First-principles data

Crystal, Space group, System, Functional, Result, experiment
ordered Ti5Ge1.5Si1.5, "P-62m, #189", "Al replacing Si, 1/6 substitution", DFT (LDA), density of states within about 0.4 eV of the Fermi energy 0.745 states/eV per atom, -
AlBNP, "P3m1, #156", -, DFT-HSE06, average volume per atom 11.4 Å³ per atom, -
(100) In6PSb5 surface, "C2/m, #12", 12.9-Å-thick slab, SG4, calculated VBM–CBM gap 0.00 eV, -
Zr3N4, R-3m, "neutral Zr vacancy (6-fold site), 28-atom cell", DFT-PBEsol, calculated max. energy gap near EF 0.761 eV; calculated E_LUMO − E_HOMO 0.000 eV, "undoped Zr3N4 (cubic (c-Zr3N4), I-43d): band gap = 1.6 eV"